Relaxed structures from a DFT study of P on N's site at the threading mixed (a+c) dislocation in AlN (P63mc)

They can include metastable forms and reference structures, such as a clean host or a free molecule. Learned potentials proposed many of the starting structures, and made any amorphous part.

The defect in the dipole's cell (Al336N335P, charge -2), relaxed in r2SCAN:
672
Lattice="18.421 -18.8895 1.8583 18.7425 18.8895 -2.6399 0 0 9.9566" pbc="T T T"
N 13.576 11.751 -1.638
N 22.915 11.653 -1.538
Al 27.496 7.223 -1.417
N 16.738 11.746 -1.438
N 19.859 11.696 -1.406
Al 25.948 9.846 -1.272
N 21.607 14.374 -1.259
N 18.555 14.417 -1.196
N 15.425 14.524 -1.235
Al 26.065 4.575 -1.079
Al 24.439 7.205 -1.095
Al 13.517 9.922 -1.129
Al 15.117 7.201 -0.993
Al 22.886 9.87 -0.999
Al 24.479 12.516 -1.011
N 20.425 17.106 -0.953
Al 23.023 4.527 -0.874
Al 18.26 7.218 -0.885
Al 21.368 7.205 -0.92
Al 16.666 9.928 -0.921
Al 19.798 9.897 -0.881
Al 15.175 12.678 -0.872
N 17.349 17.181 -0.936
Al 31.348 1.262 -0.756
Al 16.826 4.518 -0.807
Al 19.945 4.524 -0.789
Al 18.328 12.605 -0.757
Al 21.428 12.57 -0.805
Al 24.797 1.867 -0.741
Al 34.493 1.014 -0.648
Al 18.654 1.825 -0.604
Al 21.732 1.827 -0.647
Al 17.045 15.353 -0.555
Al 20.124 15.29 -0.544
N 31.884 4.681 -0.291
Al 18.93 18.018 -0.252
Al 28.322 -3.332 -0.123
Al 9.439 0.457 -0.076
Al 33.413 3.702 -0.102
N 7.097 4.416 -0.017
Al 6.558 0.781 0.057
Al 3.504 0.871 0.069
Al 13.172 -3.684 0.229
N 29.013 4.613 0.327
N 8.834 7.1 0.301
Al 5.432 3.54 0.387
N 10.377 4.269 0.483
N 27.453 7.236 0.463
N 10.409 9.922 0.471
N 8.734 -4.675 0.639
Al 8.62 3.439 0.602
N 25.911 9.873 0.613
Al 11.77 -6.383 0.708
Al 30.371 -6.207 0.661
Al 30.586 3.792 0.743
Al 7.193 6.214 0.696
N 11.965 7.112 0.66
N 7.187 -7.285 0.794
N 26.048 4.564 0.802
N 24.417 7.211 0.792
N 13.551 9.903 0.781
Al 29.034 6.37 0.884
N 15.134 7.177 0.918
N 22.863 9.887 0.893
N 24.432 12.556 0.876
Al 10.262 -9.033 0.975
Al 10.284 -3.881 1.007
N 32.697 -1.509 0.955
N 27.889 1.963 1.038
N 13.669 4.411 0.96
N 23.023 4.522 1.017
Al 10.362 6.132 1.045
N 18.27 7.208 1.019
N 21.364 7.205 0.975
Al 27.483 8.99 1.037
N 16.682 9.922 0.989
N 19.793 9.905 1.018
N 15.211 12.678 1.037
N 31.35 1.478 1.143
N 16.844 4.493 1.099
N 19.957 4.512 1.11
N 18.322 12.624 1.146
N 21.4 12.598 1.091
Al 8.755 -6.424 1.207
N 5.85 -4.583 1.177
N 29.523 -0.532 1.222
N 24.799 1.861 1.153
Al 11.946 8.982 1.208
Al 32.363 -3.337 1.251
N 34.496 1.076 1.259
N 12.487 1.616 1.321
N 15.584 1.767 1.3
N 18.669 1.807 1.296
N 21.742 1.815 1.251
Al 25.988 6.343 1.291
N 17.026 15.388 1.336
N 23.522 -0.88 1.434
N 26.533 -0.74 1.354
Al 27.629 3.749 1.352
Al 13.555 6.262 1.421
Al 24.418 8.98 1.368
Al 13.581 11.749 1.391
N 20.084 15.331 1.351
N 7.806 -1.973 1.5
N 17.402 -0.912 1.543
N 20.467 -0.897 1.485
Al 12.146 3.448 1.534
Al 22.926 6.313 1.527
Al 15.096 9.009 1.48
N 28.124 -3.283 1.648
N 4.75 -1.836 1.616
N 11.31 -1.332 1.625
N 14.33 -0.991 1.623
Al 34.303 -0.759 1.631
Al 24.596 3.654 1.597
Al 16.716 6.312 1.597
Al 19.837 6.316 1.626
Al 18.232 9.015 1.596
Al 21.341 8.991 1.557
Al 22.929 11.648 1.551
Al 16.724 11.728 1.647
N 18.895 18.062 1.646
N 22.326 -14.387 1.708
N 19.212 -14.336 1.723
Al 7.405 -3.755 1.737
N 19.192 -3.609 1.718
N 22.245 -3.611 1.667
N 25.273 -3.586 1.662
Al 31.287 -0.514 1.68
Al 15.308 3.588 1.709
Al 21.532 3.62 1.72
Al 19.852 11.688 1.675
N 20.91 -6.32 1.84
N 16.148 -3.631 1.845
N 9.41 0.488 1.787
Al 26.396 1.043 1.787
Al 29.499 1.316 1.813
Al 18.436 3.618 1.757
N 33.39 3.795 1.773
Al 21.586 14.357 1.825
Al 15.414 14.476 1.791
N 16.157 -14.269 1.879
N 20.928 -11.689 1.861
N 24.075 -11.738 1.919
N 19.419 -8.996 1.94
N 22.534 -9.028 1.908
N 17.825 -6.309 1.94
N 24.024 -6.329 1.86
N 6.565 0.819 1.947
Al 20.247 0.913 1.935
Al 23.326 0.93 1.871
Al 18.514 14.404 1.869
Al 18.845 -17.97 1.954
N 17.834 -11.647 1.964
N 25.682 -9.032 2.03
N 27.186 -6.257 2.024
Al 4.427 -3.646 1.997
Al 28.141 -1.555 2.01
Al 14.11 0.839 1.999
N 3.522 0.9 1.968
Al 17.171 0.903 1.97
Al 33.01 2.016 2.008
N 16.339 -8.981 2.121
N 13.144 -3.758 2.094
Al 22.044 -1.795 2.119
Al 25.124 -1.754 2.067
Al 17.317 17.134 2.145
Al 20.392 17.079 2.123
Al 20.733 -15.296 2.213
N 14.771 -11.608 2.245
N 14.771 -6.343 2.175
Al 18.978 -1.798 2.174
Al 11.168 0.526 2.172
Al 17.666 -15.254 2.292
Al 20.755 -4.508 2.334
Al 23.822 -4.5 2.323
Al 15.922 -1.822 2.266
Al 9.483 -1.478 2.33
Al 6.356 -1.017 2.285
Al 3.264 -0.922 2.349
N 5.453 3.573 2.294
Al 19.371 -12.583 2.444
Al 22.471 -12.616 2.416
N 13.268 -8.978 2.445
Al 17.71 -4.507 2.43
Al 26.93 -4.387 2.369
Al 12.886 -1.97 2.389
Al 20.974 -9.906 2.494
Al 24.099 -9.926 2.534
Al 19.388 -7.204 2.501
Al 22.483 -7.218 2.456
Al 25.635 -7.187 2.545
N 8.633 3.44 2.491
N 30.433 3.738 2.52
Al 16.316 -12.541 2.637
Al 17.895 -9.884 2.608
N 11.719 -6.349 2.586
N 30.488 -6.16 2.601
Al 14.706 -4.556 2.643
Al 8.191 1.599 2.649
N 7.217 6.224 2.604
N 11.731 -11.605 2.666
Al 27.245 -9.932 2.741
Al 16.336 -7.207 2.68
Al 5.113 1.744 2.659
Al 2.03 1.803 2.664
N 10.155 -3.665 2.776
Al 31.965 4.622 2.82
N 28.963 6.356 2.766
Al 14.84 -9.862 2.876
N 10.212 -9.003 2.855
Al 28.828 -7.07 2.874
N 27.432 8.972 2.921
Al 13.299 -12.496 3.043
Al 13.297 -7.219 3.007
Al 7.095 4.379 3.045
N 10.413 6.123 2.967
N 8.701 -6.367 3.085
Al 11.708 -4.564 3.104
N 11.979 8.951 3.127
N 32.328 -3.389 3.157
N 27.525 3.683 3.22
N 25.931 6.316 3.177
Al 11.792 -9.868 3.265
N 13.584 6.238 3.332
N 24.382 8.966 3.256
N 13.676 11.662 3.296
N 12.134 3.449 3.428
Al 29.106 4.603 3.45
N 22.887 6.29 3.421
Al 8.8 7.092 3.357
N 15.135 8.977 3.391
N 22.917 11.653 3.44
Al 10.27 -7.26 3.452
N 34.276 -0.741 3.515
N 31.302 -0.517 3.545
N 24.533 3.616 3.489
N 16.721 6.288 3.502
N 19.818 6.297 3.526
N 18.24 9.007 3.498
N 21.327 8.984 3.452
Al 10.373 9.91 3.517
N 7.305 -3.668 3.602
N 15.29 3.562 3.616
N 21.486 3.591 3.619
Al 10.414 4.302 3.565
Al 27.496 7.222 3.561
N 16.756 11.734 3.554
N 19.866 11.694 3.573
N 26.353 1.004 3.689
N 29.483 1.29 3.7
N 18.406 3.59 3.661
Al 11.946 7.128 3.721
Al 25.949 9.846 3.707
N 21.616 14.375 3.717
N 15.567 14.502 3.679
Al 8.853 -4.633 3.758
Al 30.686 -4.202 3.762
N 20.202 0.88 3.836
N 23.274 0.898 3.773
N 18.58 14.423 3.769
N 18.861 -17.936 3.857
Al 7.235 -7.269 3.893
N 4.364 -3.598 3.886
N 28.11 -1.551 3.902
N 14.084 0.801 3.894
N 17.135 0.868 3.869
N 33.011 2.044 3.886
Al 26.066 4.576 3.901
Al 24.439 7.205 3.884
Al 13.546 9.884 3.867
N 21.999 -1.827 4.02
N 25.074 -1.78 3.976
Al 32.662 -1.621 3.987
N 11.15 0.554 4.046
Al 13.646 4.456 4.023
Al 15.124 7.186 3.99
Al 22.887 9.87 3.98
Al 24.48 12.517 3.967
N 20.426 17.108 4.025
N 20.751 -15.268 4.115
N 18.933 -1.833 4.072
Al 27.858 2.017 4.133
Al 23.022 4.529 4.105
Al 18.263 7.215 4.095
Al 21.368 7.205 4.059
Al 16.674 9.921 4.062
Al 19.8 9.896 4.097
Al 15.185 12.69 4.105
N 17.349 17.175 4.052
N 17.673 -15.216 4.187
N 20.724 -4.534 4.232
N 23.812 -4.526 4.228
N 15.878 -1.863 4.161
N 9.428 -1.376 4.23
N 6.303 -0.962 4.186
N 3.217 -0.874 4.248
Al 31.352 1.258 4.228
Al 24.792 1.874 4.242
Al 16.828 4.513 4.173
Al 19.946 4.523 4.19
Al 18.336 12.61 4.216
Al 21.431 12.571 4.173
N 19.37 -12.561 4.339
N 22.481 -12.596 4.318
Al 5.861 -4.604 4.276
N 17.664 -4.538 4.322
N 26.917 -4.452 4.282
N 12.867 -2.027 4.267
Al 29.55 -0.535 4.32
Al 34.478 0.986 4.331
Al 21.731 1.829 4.331
N 20.965 -9.899 4.393
N 24.102 -9.929 4.441
N 19.358 -7.214 4.396
N 22.466 -7.228 4.358
Al 12.491 1.686 4.392
Al 15.571 1.798 4.376
Al 18.654 1.825 4.375
Al 20.138 15.291 4.434
N 16.303 -12.511 4.523
N 17.872 -9.875 4.499
N 25.63 -7.216 4.458
N 14.641 -4.592 4.525
Al 23.523 -0.867 4.512
Al 26.552 -0.749 4.461
N 8.143 1.661 4.54
Al 17.086 15.344 4.46
Al 17.366 -17.026 4.577
N 16.29 -7.22 4.568
Al 28.458 -3.364 4.574
Al 7.75 -2.047 4.6
Al 17.392 -0.889 4.623
Al 20.46 -0.882 4.565
N 1.993 1.847 4.564
N 5.076 1.79 4.558
N 27.263 -9.96 4.656
Al 22.258 -3.593 4.748
Al 25.343 -3.55 4.746
Al 4.715 -1.867 4.694
Al 11.282 -1.212 4.721
Al 14.32 -0.948 4.7
N 31.878 4.668 4.687
Al 18.931 18.02 4.728
Al 19.245 -14.371 4.806
Al 22.343 -14.416 4.782
N 14.802 -9.861 4.76
N 28.843 -7.135 4.779
Al 19.192 -3.592 4.8
N 13.259 -12.488 4.919
Al 20.942 -11.7 4.94
N 13.238 -7.244 4.889
Al 20.911 -6.305 4.917
Al 24.023 -6.304 4.925
Al 16.152 -3.606 4.932
Al 9.438 0.456 4.903
Al 33.413 3.695 4.874
Al 16.211 -14.311 4.973
Al 24.068 -11.745 4.988
Al 19.433 -8.992 5.022
Al 22.532 -9.018 4.983
Al 17.835 -6.297 5.024
N 11.622 -4.643 4.971
Al 6.556 0.78 5.035
Al 3.5 0.869 5.047
N 7.092 4.411 4.96
Al 17.868 -11.662 5.051
N 11.744 -9.884 5.146
Al 25.664 -9.021 5.097
Al 27.174 -6.225 5.078
Al 16.367 -8.981 5.211
Al 13.173 -3.684 5.207
Al 14.828 -11.63 5.34
N 10.211 -7.289 5.33
Al 14.794 -6.326 5.27
N 29.017 4.597 5.312
N 8.823 7.08 5.274
Al 5.428 3.537 5.365
N 27.454 7.23 5.441
N 10.374 9.855 5.43
Al 13.312 -8.995 5.54
N 10.376 4.265 5.46
Al 30.519 -6.343 5.594
N 8.735 -4.675 5.617
Al 8.617 3.436 5.579
N 11.964 7.105 5.638
N 25.912 9.871 5.591
Al 11.77 -6.383 5.686
N 31.116 -4.509 5.652
Al 30.588 3.767 5.734
Al 7.186 6.203 5.673
Al 11.79 -11.636 5.767
N 7.188 -7.285 5.773
N 26.054 4.553 5.782
N 24.42 7.207 5.771
N 13.535 9.918 5.781
N 32.68 -1.534 5.856
N 13.669 4.409 5.939
Al 29.034 6.36 5.862
N 15.132 7.18 5.9
N 22.864 9.884 5.872
N 24.433 12.555 5.854
Al 10.262 -9.033 5.953
Al 10.285 -3.881 5.985
N 27.898 1.935 6.021
N 23.029 4.515 5.997
Al 10.359 6.126 6.022
N 18.27 7.21 5.998
N 21.366 7.202 5.954
Al 27.484 8.985 6.015
N 16.676 9.925 5.968
N 19.793 9.902 5.997
N 15.168 12.698 6.023
N 31.344 1.47 6.124
N 24.818 1.838 6.138
N 16.844 4.494 6.079
N 19.959 4.511 6.089
N 18.322 12.622 6.121
N 21.401 12.595 6.07
Al 8.756 -6.424 6.185
N 5.853 -4.582 6.155
N 29.559 -0.587 6.206
N 34.486 1.056 6.233
N 21.748 1.813 6.23
Al 11.933 8.972 6.187
Al 32.539 -3.418 6.265
N 12.488 1.616 6.299
N 15.585 1.766 6.278
N 18.671 1.807 6.275
Al 27.631 3.727 6.334
Al 25.99 6.335 6.269
Al 24.42 8.977 6.346
N 20.108 15.329 6.331
N 23.539 -0.886 6.412
N 26.59 -0.82 6.351
Al 13.554 6.261 6.4
Al 13.502 11.803 6.397
N 17.096 15.376 6.361
N 17.332 -16.988 6.474
N 7.806 -1.973 6.479
N 17.405 -0.912 6.522
N 20.475 -0.898 6.464
Al 12.146 3.446 6.512
Al 22.929 6.308 6.505
Al 15.086 9.02 6.458
Al 21.342 8.989 6.535
Al 22.93 11.646 6.529
N 22.275 -3.61 6.648
N 25.368 -3.581 6.649
N 28.506 -3.512 6.612
N 4.751 -1.835 6.594
N 11.31 -1.333 6.603
N 14.331 -0.992 6.601
Al 34.279 -0.793 6.618
Al 24.604 3.639 6.577
Al 16.715 6.315 6.576
Al 19.837 6.316 6.604
Al 18.228 9.018 6.574
Al 16.703 11.74 6.606
N 18.914 18.069 6.623
N 22.323 -14.39 6.685
N 19.209 -14.339 6.701
Al 7.407 -3.755 6.715
N 19.202 -3.609 6.697
Al 31.317 -0.568 6.679
Al 15.309 3.588 6.687
Al 18.437 3.618 6.736
Al 21.534 3.618 6.699
N 33.39 3.789 6.748
Al 19.85 11.683 6.65
N 20.926 -11.69 6.839
N 20.912 -6.318 6.817
N 24.027 -6.327 6.831
N 16.151 -3.631 6.824
N 9.411 0.488 6.766
Al 26.42 0.997 6.769
Al 29.504 1.269 6.789
Al 21.6 14.354 6.805
Al 15.425 14.521 6.797
Al 18.84 -17.975 6.933
N 16.155 -14.271 6.857
N 24.07 -11.742 6.897
N 17.832 -11.647 6.943
N 19.419 -8.995 6.919
N 22.532 -9.025 6.886
N 17.826 -6.308 6.918
N 6.565 0.819 6.925
N 3.521 0.901 6.946
Al 17.173 0.903 6.948
Al 20.25 0.913 6.914
Al 23.331 0.925 6.852
Al 18.553 14.392 6.861
N 25.673 -9.041 7.008
N 27.171 -6.295 6.986
Al 4.433 -3.645 6.975
Al 28.221 -1.672 6.958
Al 14.111 0.839 6.978
Al 33.009 2.008 6.987
N 16.338 -8.982 7.099
N 13.146 -3.759 7.073
Al 22.054 -1.794 7.099
Al 25.132 -1.758 7.062
Al 11.169 0.526 7.15
Al 17.334 17.145 7.115
Al 20.402 17.079 7.101
Al 20.73 -15.298 7.191
N 14.77 -11.611 7.224
N 14.771 -6.344 7.153
Al 15.924 -1.822 7.244
Al 18.983 -1.798 7.153
Al 17.662 -15.261 7.27
Al 20.771 -4.506 7.312
Al 23.865 -4.497 7.295
Al 27 -4.426 7.328
Al 30.146 -4.407 7.295
Al 9.484 -1.478 7.308
Al 6.357 -1.016 7.263
Al 3.265 -0.921 7.327
N 5.452 3.572 7.272
Al 19.37 -12.584 7.422
Al 22.468 -12.619 7.394
N 13.267 -8.98 7.423
Al 22.484 -7.213 7.433
N 30.32 -6.364 7.435
Al 17.715 -4.507 7.408
Al 12.886 -1.971 7.367
Al 20.973 -9.905 7.472
Al 24.091 -9.932 7.513
Al 19.389 -7.202 7.479
Al 25.616 -7.196 7.525
N 8.631 3.439 7.468
N 30.438 3.737 7.514
Al 16.316 -12.544 7.616
N 11.73 -11.61 7.645
Al 17.894 -9.884 7.586
N 11.719 -6.35 7.564
Al 14.708 -4.556 7.621
Al 8.191 1.599 7.628
Al 5.113 1.744 7.638
Al 2.029 1.803 7.643
N 7.214 6.221 7.582
Al 27.222 -9.968 7.719
Al 16.337 -7.208 7.658
N 28.962 6.358 7.742
N 10.212 -9.006 7.834
Al 28.739 -7.196 7.84
N 10.156 -3.666 7.754
Al 31.969 4.622 7.8
Al 14.839 -9.865 7.854
N 10.411 6.122 7.945
N 27.432 8.972 7.899
Al 13.297 -12.505 8.02
Al 13.297 -7.22 7.985
N 32.668 -3.177 8.046
Al 7.095 4.378 8.024
N 8.701 -6.368 8.063
Al 11.709 -4.565 8.082
N 11.966 8.951 8.106
Al 11.792 -9.872 8.243
N 27.525 3.677 8.198
N 25.932 6.314 8.155
N 24.381 8.966 8.234
N 13.582 6.242 8.311
Al 8.798 7.089 8.34
Al 10.271 -7.262 8.43
N 12.134 3.45 8.407
Al 29.102 4.606 8.424
N 22.888 6.289 8.398
N 15.117 9.003 8.366
N 21.325 8.984 8.43
N 34.312 -0.689 8.51
N 24.535 3.611 8.466
Al 10.415 4.303 8.545
N 16.715 6.297 8.48
N 19.816 6.299 8.504
N 18.234 9.013 8.477
Al 10.362 9.904 8.512
N 7.309 -3.668 8.579
N 31.326 -0.519 8.55
N 15.289 3.564 8.594
N 18.405 3.592 8.639
N 21.486 3.59 8.597
Al 8.855 -4.634 8.736
N 26.361 0.985 8.66
N 29.474 1.265 8.669
Al 11.945 7.13 8.699
N 18.86 -17.936 8.833
N 28.138 -1.635 8.845
N 17.135 0.868 8.847
N 20.202 0.88 8.813
N 23.276 0.893 8.751
Al 7.236 -7.272 8.871
N 4.373 -3.598 8.865
N 14.084 0.802 8.872
N 33.011 2.056 8.868
N 22.001 -1.828 8.998
N 25.078 -1.79 8.96
Al 32.72 -1.605 8.984
N 11.15 0.554 9.024
Al 13.647 4.459 9.001
N 20.75 -15.268 9.093
N 15.879 -1.863 9.139
N 18.934 -1.833 9.05
Al 27.859 2.012 9.107
N 17.671 -15.221 9.163
N 20.725 -4.535 9.208
N 23.814 -4.532 9.192
N 26.936 -4.472 9.221
N 12.867 -2.027 9.245
N 9.43 -1.376 9.208
N 6.306 -0.961 9.164
N 3.224 -0.873 9.226
N 19.369 -12.562 9.317
N 22.48 -12.597 9.296
N 22.464 -7.228 9.336
Al 5.866 -4.606 9.254
N 17.664 -4.538 9.299
Al 29.552 -0.557 9.297
N 20.964 -9.9 9.371
N 24.099 -9.93 9.42
N 19.357 -7.214 9.374
N 25.621 -7.217 9.44
Al 26.572 -0.765 9.428
Al 12.491 1.686 9.37
Al 15.571 1.799 9.354
N 16.303 -12.513 9.501
N 17.871 -9.876 9.477
N 16.29 -7.219 9.546
N 14.642 -4.592 9.503
Al 20.461 -0.882 9.543
Al 23.527 -0.869 9.497
N 8.144 1.663 9.518
N 1.998 1.849 9.542
N 5.079 1.792 9.537
Al 17.359 -17.034 9.552
N 27.253 -9.973 9.638
Al 7.752 -2.048 9.578
Al 17.393 -0.889 9.601
N 14.802 -9.861 9.738
P 30.505 -4.088 9.692
Al 22.26 -3.596 9.724
Al 25.343 -3.566 9.728
Al 4.721 -1.868 9.672
Al 11.282 -1.211 9.7
Al 14.32 -0.948 9.678
Al 19.242 -14.374 9.783
Al 22.342 -14.417 9.76
N 28.79 -7.184 9.768
Al 19.193 -3.593 9.777
Al 16.21 -14.314 9.95
N 13.261 -12.489 9.896
Al 20.941 -11.701 9.918
N 13.238 -7.244 9.868
Al 20.909 -6.305 9.895
Al 24.018 -6.304 9.909
N 11.621 -4.643 9.949
Al 16.153 -3.606 9.91
Al 17.868 -11.663 10.03
Al 24.068 -11.746 9.967
Al 19.432 -8.993 10
Al 22.531 -9.019 9.961
Al 17.835 -6.296 10.002
N 11.744 -9.884 10.124
Al 25.663 -9.022 10.076
Al 27.168 -6.228 10.071
Al 16.367 -8.981 10.189
Al 14.794 -6.326 10.248
Al 14.828 -11.63 10.317
N 10.211 -7.289 10.308
Al 13.312 -8.995 10.518
Al 11.791 -11.637 10.744
N 17.344 -16.974 11.45
